MoVTaC2 in R3m
functional: DFT-HSE06
density of electronic states g(E) within roughly 0.4 eV on either side of the Fermi level: 0.479 states/eV per atom

Y4ScSe7 in Cm, P substituting for Se (site 5 of 7), 1 in 21
functional: HSE03
density of electronic states g(E) within roughly 0.4 eV on either side of the Fermi level: 0.134 states/eV per atom

Y5BSe4 in I4/m, indium atom occupying an yttrium lattice site (In_{Y}) (next to 2 B and 4 Se), on 1 of 15 sublattice sites
functional: HSE12s
density of electronic states g(E) within roughly 0.4 eV on either side of the Fermi level: 0.329 states/eV per atom

UV2 in Fd-3m, neutral U vacancy, 24-atom cell
functional: DFT-HSE06
density of electronic states g(E) within roughly 0.4 eV on either side of the Fermi level: 1.157 states/eV per atom

BiCu3S4 in I-42m
functional: DFT-r2SCAN
density of electronic states g(E) within roughly 0.4 eV on either side of the Fermi level: 0.590 states/eV per atom

Pt2TiScCa in I-4m2, tantalum atom occupying a scandium lattice site (Ta_{Sc}), on 1 of 5 sublattice sites
functional: r2SCAN+SOC
density of electronic states g(E) within roughly 0.4 eV on either side of the Fermi level: 0.664 states/eV per atom

Sn3Ge4 in P1, indium atom occupying a tin lattice site (In_{Sn}) (site 2 of 6), on 1 of 12 sublattice sites
functional: r2SCAN+rVV10
density of electronic states g(E) within roughly 0.4 eV on either side of the Fermi level: 0.127 states/eV per atom

PtRh2S4 in I41/amd, Bi substituting for S, 1 in 16
functional: DFT-r2SCAN
density of electronic states g(E) within roughly 0.4 eV on either side of the Fermi level: 0.482 states/eV per atom

Cr2YbSi2 in I4/mmm, calcium atom occupying an ytterbium lattice site (Ca_{Yb}), on 1 of 5 sublattice sites
functional: DFT-PBEsol
density of electronic states g(E) within roughly 0.4 eV on either side of the Fermi level: 2.061 states/eV per atom
spin polarisation near the Fermi level: 8.89 %
total spin magnetic moment of the cell: 2.074 Bohr magnetons
maximum site-projected spin moment: 0.210 Bohr magnetons

corundum-type Ti2O3, germanium atom occupying a titanium lattice site (Ge_{Ti}), on 1 of 16 sublattice sites
functional: DFT-r2SCAN
density of electronic states g(E) within roughly 0.4 eV on either side of the Fermi level: 0.439 states/eV per atom

SrIr2B2 in Fddd, C substituting for B, 1 in 12
functional: v2-sregTM
density of electronic states g(E) within roughly 0.4 eV on either side of the Fermi level: 0.206 states/eV per atom

CoRu3WSi5 in P4mm, copper atom occupying a ruthenium lattice site (Cu_{Ru}) (next to 1 Co, 4 Ru, 8 Si and 1 W), on 1 of 12 sublattice sites
functional: SG4
density of electronic states g(E) within roughly 0.4 eV on either side of the Fermi level: 0.471 states/eV per atom

Ti5Ta5Si6 in Amm2, neutral Ti-on-Ta antisite (next to 5 Si, 4 Ta and 6 Ti), 32-atom cell
functional: DFT-HSE06
density of electronic states g(E) within roughly 0.4 eV on either side of the Fermi level: 0.520 states/eV per atom

In9Sn2Bi in P4/mmm, neutral C interstitial, 24-atom cell
functional: DFT-HSE06
remark: doubtful: the cells may differ in a second way, such as a distortion that only some of them made, so their differences needn't come from the stated change
density of electronic states g(E) within roughly 0.4 eV on either side of the Fermi level: 0.417 states/eV per atom

Co4Ca3Si4 in I-42m, gallium atom occupying a silicon lattice site (Ga_{Si}), on 1 of 12 sublattice sites
functional: DFT-HSE06
density of electronic states g(E) within roughly 0.4 eV on either side of the Fermi level: 0.431 states/eV per atom

Pd2LuSi2 in I4/mmm
functional: r2SCAN+SOC
density of electronic states g(E) within roughly 0.4 eV on either side of the Fermi level: 0.450 states/eV per atom

CdSc2 in Fmmm
functional: DFT-PBEsol
density of electronic states g(E) within roughly 0.4 eV on either side of the Fermi level: 1.315 states/eV per atom

RhScAs in Pnma
functional: DFT-r2SCAN
density of electronic states g(E) within roughly 0.4 eV on either side of the Fermi level: 0.578 states/eV per atom

Co10CuNi in Cm
functional: rSCAN
density of electronic states g(E) within roughly 0.4 eV on either side of the Fermi level: 0.816 states/eV per atom
spin polarisation near the Fermi level: -68.13 %
maximum site-projected spin moment: 1.922 Bohr magnetons

Al7Ti3 in P-1
functional: DFT (LDA)
density of electronic states g(E) within roughly 0.4 eV on either side of the Fermi level: 0.471 states/eV per atom

Ir2Ti3Ge3 in P-62m, silicon atom occupying a germanium lattice site (Si_{Ge}), on 1 of 9 sublattice sites
functional: BLYP
density of electronic states g(E) within roughly 0.4 eV on either side of the Fermi level: 0.635 states/eV per atom

Ba2CaMg3 in P4/mmm, La substituting for Ca, 1 in 4
functional: DFT-r2SCAN
density of electronic states g(E) within roughly 0.4 eV on either side of the Fermi level: 0.903 states/eV per atom

AuRu2La5 in Fmmm, cobalt atom occupying a ruthenium lattice site (Co_{Ru}), on 1 of 8 sublattice sites
functional: r2SCAN+rVV10
density of electronic states g(E) within roughly 0.4 eV on either side of the Fermi level: 0.899 states/eV per atom

Pu2O3 in P-3m1
functional: DFT-PBEsol
remark: doubtful
density of electronic states g(E) within roughly 0.4 eV on either side of the Fermi level: 1.742 states/eV per atom
spin polarisation near the Fermi level: 99.97 %